First-principles data

Calculations on Zr2Al in I4/mcm (uniaxial strain ∥ [100]: +4.5%, transverse dimensions constant) with M11-L yield a density of electronic states g(E) within roughly 0.2 eV on either side of the Fermi level of 1.069 states/eV per atom.

Calculations on In3Ga5Se5S3 in P3m1 ((0001) plane strained biaxially by +1.5%) with DFT (LDA) yield a cell volume per atom of 24.3 Å³/atom.